Computed values

ordered In0.5Al0.5N (P3m1)
functional: HSE06@PBE
calculated direct band gap: 2.052 eV
experiment: In0.5Al0.5N (alloy, wurtzite, P63mc): optical gap = 2.56 eV (film, sputtered on sapphire, degenerate n-type 10^20-10^21 cm-3, Burstein-Moss shifted)

beryllium (Be) (P6_3/mmc)
functional: r²SCAN
incompressibility: 125 GPa
experiment: bulk modulus = 110 GPa (hcp)